{"formula": "Ca2Au3Zn4Al", "sg": "P-4m2", "case": "neutral Al-on-Au antisite (5-fold site), 30-atom cell", "xc": "optB88-vdW", "density of states within about 0.4 eV of the Fermi energy [states/eV per atom]": 0.427}